Calculations on In substituting for Si in plane 5 (site 1, 4 Si neighbors) at the a-Ti0.50Si0.50/Si interface, sample 10 with a tunnelling model on r2SCAN (VASP, relaxed) yield a log₁₀(ρ_c in Ω·cm²) of -9.35.